Calculations on cubic cesium tin trichloride with AFQMC on the volume (against r2SCAN+rVV10) yield an auxiliary-field quantum Monte Carlo correction to the volume of 0.7 %. With DFT-r2SCAN, we obtain for tetragonal ScIr2Si2 [I4/mmm, tetragonal] an average volume per atom of 16 Å^3/atom. With DFT-r2SCAN, we obtain for a (101) slab of orthorhombic potassium trithionate (K2S3O6) [Pnma, orthorhombic] a surface formation energy of 0.2 J/m2. Calculations on orthorhombic Au2ZrAl (001) [Pmmn, orthorhombic] with DFT-r2SCAN (remark: perhaps lowered by a distortion) yield a surface formation energy of 1.4 J/m2. With diffusion Monte Carlo on cohesion (with LDA's fixed nodes), we obtain for cubic Cs2B6H6 [Fm-3m, cubic] a DMC cohesive energy of 4.08 eV atom⁻¹. With DFT-r2SCAN, we obtain for cubic V4SiSe4S4 [F-43m, cubic] a shear modulus of 40 GPa and a Young's modulus of elasticity of 97 GPa. With r2SCAN with independent particles and HSE06's gap, at 589 nm, we obtain for tetragonal Ba2HBr2F [P4/nmm, tetragonal] (gap: HSE06, wavelength: 589, thickness: 500) a refractive index n at 589 nm (below the direct band gap) of 1.86 and a Δn at 589 nm (for hν < direct Eg) of 0.010. With DFT-r2SCAN, we obtain for hexagonal Ca3SbBO3 (0001) [P63/mmc, hexagonal] (remark: may be polar) a surface formation energy of 1.1 J/m2. Calculations on tetragonal Ba2OTe [P4/nmm, tetragonal] with AFQMC on cohesion (with the RPA's size correction) yield an E_coh (AFQMC) of 4.441 eV atom⁻¹ and a fraction of the cohesive energy due to electron correlation of 35 %. Calculations on HfMoSb4 [Cm] with DFT-HSE06 yield an average volume per atom of 23 Å^3/atom. Calculations on Fe3Pd4 [I4/mmm] with DFT-r2SCAN yield a largest atomic magnetic moment of 3.30 Bohr magnetons, a saturation magnetic polarisation Js of 1.30 T, a magnitude of the spin polarization at the Fermi level of 59 % and an energy of the lowest non-ferromagnetic order relative to the ferromagnetic state of 9 meV per magnetic atom. Calculations on trigonal selenium (10-10) [P3121, trigonal] with r2SCAN+rVV10 yield a VBM depth below vacuum of 5.3 eV. In the lab, Se (P3121) shows an ionisation energy of 6 eV (photoemission threshold). With derived from the RPA on the volume (on r2SCAN's orbitals), we obtain for trigonal In2Te [P-3m1, trigonal] a density (RPA) of 6.45 g/cm^3. Experimentally, In2Te (phase not stated) has a density of 6.47 g/cm³. With DFT-r2SCAN, we obtain for tetragonal La8Ge5Te [I-4, tetragonal] a ΔEf of -1.1 eV atom⁻¹. Calculations on the (101) surface of LaCoAs2 [P4/nmm] with DFT-r2SCAN yield a work function φ of 4.1 eV. With DFT-r2SCAN, we obtain for monoclinic Ti4TaC4 [C2/m, monoclinic] a bulk modulus B of 222 GPa. With DFT-r2SCAN, we obtain for hexagonal Zr5Sn3O [P63/mcm, hexagonal] a bulk modulus B of 130 GPa. With the RPA on formation and cohesion (on r2SCAN's orbitals), we obtain for L12 TaCo3 [Pm-3m, cubic] (remark: from ferromagnetic hcp Co) an ACFDT-RPA formation energy of -0.113 eV atom⁻¹. Calculations on A15 V3Sb [Pm-3n, cubic] with DFT-r2SCAN yield a bulk modulus B of 188 GPa. With DFT-r2SCAN, we obtain for tetragonal BaMg4Si3 [P4/mmm, tetragonal] a bulk modulus B of 55 GPa. With DFT-r2SCAN, we obtain for tetragonal KYC8O8 [P4/mcc, tetragonal] a ΔEf of -1.2 eV atom⁻¹. With DFT-HSE06, we obtain for trigonal strontium magnesium tantalate (Sr3MgTa2O9) [P-3m1, trigonal] a theoretical smallest valence-to-conduction band separation at the same k-point of 5.12 eV. Calculations on cubic Laves phase HfW2 with the RPA on the bulk modulus (on r2SCAN's orbitals) yield a B_RPA of 231 GPa. Calculations on monoclinic RaBi2Mo4O16 [C2/c, monoclinic] with r2SCAN+rVV10 yield a calculated density of 6.42 g/cm^3, a formation energy ΔEcp relative to the most competing phases of -14 meV/atom and a cohesive energy Ec of 5.49 eV atom⁻¹.